Computed values

[DFT-r2SCAN] Zn2GeTe4 [I-42m, no. 121]: net moment = 0.0 μB/atom